Simulation summary

When cyclo-CH(CH3)CH2CH2CH2CH2 adsorbed on the Hf/N-terminated HfN(100) surface is calculated with r2SCAN+rVV10//rev-vdW-DF2 (remark: the same calculation in rev-vdW-DF2 missed its lab check; the program warned about an electronic state), the adsorption energy E_ads (negative = bound) is -0.70 eV and the ΔE_form (ref. CH4(g) and H2(g)) is 3.85 eV. When Ga solute atom at the [001] symmetric tilt Σ5 (310) grain boundary in face-centred cubic Cu (one solute atom per 0.81 nm²) is calculated with r2SCAN meta-GGA (remark: only its sign was checked against measurements), the free-surface minus interface segregation energy per solute atom (Rice-Wang, negative = embrittling), with the most stable site on either fracture surface is -0.30 eV and the ΔW_sep per unit area with the solute on its preferred fracture surface, at the most stable site is -0.06 J/m^2. When the gas-phase dissociative ionization e⁻ + MoO2(OMe)2 → MoO(OMe)2⁺ + O + 2 e⁻ is calculated with B2GP-PLYP-D3(BJ)//ωB97X-D3(BJ) (remark: not checked against measurements), the thermochemical threshold at 0 K is 13.82 eV. When one H2O molecule in Ta2O5 with an amorphous structure (at one cell's lowest site, centred 1.84 Å from the nearest atom of the undisturbed glass, closest contact H to O 1.55 Å) is calculated with r2SCAN on r2SCAN+rVV10 geometries (remark: not checked against measurements; a learned potential made the glass; bonds of the glass change; for the intact gas, which may also react with the glass), the binding energy of the dissolved species in the host (free gas as zero, negative if bound) is -0.82 eV. When S at the Σ5 (310)[001] symmetric tilt grain boundary in bcc Mo (most stable site, one solute atom per 0.78 nm²) is calculated with r2SCAN meta-GGA, the solute-to-nearest-Mo distance for the S solute is 2.33 Å, the Bader charge of the S solute is -1.32 e and the volume of the Voronoi polyhedron around the S solute is 12.0 Å³. When the polar Pca2₁ phase of HfO2 with 3.12 cat.% Gd and F on 1.56% of anion sites (stress-free, one quasi-random Hf31GdO63F cell) is calculated with r2SCAN meta-GGA, the ε_r^S (static, mean) is 21.6, the ε_a at fixed strain (static, long axis) is 19.1, the κ along b (static, fixed strain) is 23.5 and the ε_c at fixed strain (static, polar axis) is 22.2. We ran HSE06-D3//r2SCAN+rVV10 on dried amorphous SiO2 with strained, exposed Si sites, 1.4 free OH/nm² and adsorbed MoCl5 (coverage 0.69 per nm², reacted: split into MoCl4 (on O) and Cl (on Si), 1 Mo-Cl bond opened) (remark: the same calculation in r2SCAN+rVV10 missed its lab check; one small patch, and a learned potential made the glass; the surface is metastable, as it has a lower form; other products may be lower) and found that its adsorption energy with surface reaction, referenced to the gas-phase molecule (exothermic negative) is -3.45 eV. When P42/nmc Hf0.5Zr0.5O2 containing 12.5 cation% Mo and compensating cation vacancies on 6.25% of the cation sites (stress-free, one quasi-random Zr14Hf12Mo4O64 cell) is calculated with r2SCAN+rVV10 (remark: the tetragonal cell is distorted, and is tetragonal only on average), the unit-cell volume per cation site is 33.74 Å³. We ran rev-vdW-DF2 on an ordered monolayer of the thiol C12H26S (R-SH → RS* + H*, R = dodecyl, H* on a surface anion) on bare rutile TiO2(110) (3.49 molecules per nm², 2 per cell) (remark: this kind of calculation missed its lab check; sensitive to the slab's thickness; such changes were mostly too negative; protons moved, so the layer isn't quite the equation's product) and found that its work function change upon coating (vacuum level shift, no band bending) is -1.20 eV. We ran optB88-vdW//rev-vdW-DF2 on the surface reaction CH3C(CH)OH_ads → CH2C(CH)OH_ads + H_ads on single-crystal Rh(111) (remark: the same calculation in rev-vdW-DF2 missed its lab check) and found that its E_TS − E_IS, with the adsorbed reactant as initial state is 0.64 eV. We ran HSE06 on r2SCAN geometries on an In atom (bonded to 6 O at 2.10 to 2.41 Å) (the higher in coupling of 2 such) in amorphous In-Ga mixed oxide with a molar In-to-Ga ratio of 3:1 (defect-free, quenched sample 4) (remark: such values missed their lab check, which had only other elements; a learned potential made the glass) and found that its ¹¹⁵In nuclear quadrupole coupling constant (C_Q) is 167 MHz. We ran LC-ωPBE on the Si dangling bond with one Ge, one O and one Si neighbour near the interface of HfO2/SiO2 on (001)-oriented Si0.75Ge0.25 strained to Si (0.6 Å into the Si0.75Ge0.25 from interface 1, the upper (001) face of Si0.75Ge0.25 against SiO2, total charge 0, reaction: Si• + HF → Si-F + H) (remark: one path at one site in one model; the released atom ends up bonded, not free; an end point may not be fully relaxed; not checked against measurements) and found that its apparent reaction barrier measured from the isolated neutral dangling bond and gaseous HF is 1.33 eV, its energy of the final state with respect to the neutral dangling bond plus free HF is -0.84 eV and its asymptotic reaction energy (separated reactants to separated products) is -0.20 eV.